First-principles data

Task: estimate the r2SCAN result for kesterite Ag2CdS4Sn.
Answer: calculated band gap 0.81 eV

Q: What does PBEsol give for HfRu3Ti2 [P4/mmm]?
A: The calculated band gap is 0.00 eV.

Task: estimate the HSE06 result for ordered Mg0.5Zn0.5Te [P-4m2] (+1.2% uniaxial strain along [001]).
Answer: calculated band gap 2.47 eV

Task: estimate the r2SCAN+D3(BJ) result for H4S3SeSr2 [Cm].
Answer: calculated band gap 3.65 eV

Task: estimate the PBEsol result for NaGdSe2 [R-3m] (-0.8% biaxial strain in the (0001) plane).
Answer: calculated band gap 1.31 eV

Task: estimate the PBEsol result for B4N3P [Cm] (-1.5% biaxial strain in the (001) plane, other dimensions held).
Answer: calculated band gap 0.35 eV

Q: What does HSE06 give for AuInY2 [P4/mmm]?
A: The calculated band gap is 0.00 eV.

Task: estimate the HSE06 result for Ba2O6TaTl [Fm-3m].
Answer: calculated band gap 4.05 eV

Q: What does HISS+SOC give for TiPtGe [P-6m2]?
A: The calculated band gap is 0.00 eV.

When SiSe2 (phase not stated) is measured, the band gap is 2.4 eV.
Q: What does HSE03 give for SiSe2 [I-42d]?
A: The calculated band gap is 3.20 eV.

Task: estimate the r2SCAN result for Mg2ScSn [P4/mmm].
Answer: calculated band gap 0.00 eV

Q: What does B1WC give for ordered Sr0.75Ca0.25Br2 [I4/mmm] (+3% uniaxial strain along [001], other dimensions held)?
A: The calculated band gap is 4.95 eV.

Task: estimate the HSE06 result for HNSr2 [R3m].
Answer: calculated band gap 2.78 eV

Q: What does DD-RSH-CAM give for In2Al3GaAs4P2 [Cm] (at 2 GPa)?
A: The calculated band gap is 1.56 eV.

Task: estimate the PBEsol+D3 result for BaMg2O3 [Immm] (at 4 GPa).
Answer: calculated band gap 3.06 eV

Task: estimate the LDA result for As3Ga3In2P2 [Imm2] (remark: doubtful: the gap is so narrow that the bands may be crossed or inverted).
Answer: calculated band gap 0.10 eV